DFT results

monoclinic ZrO2 (P21/c), Ga on Zr's site next to La on Zr's site, charge -1, spin 1/2, about C1 symmetry, nucleus: Zr with 7 O at 2.03 to 2.37 Å, 2.14 Å from the atom with the most spin
functional: r²SCAN on HSE06 geometries
remark: this charge is never the stable one; the isotropic part is numerically unsure by about 3 MHz; the isotropic part lacks core polarization; in a test radical the isotropic part was over 25% off the all-electron value
⁹¹Zr Fermi contact term A_iso: 12.3 MHz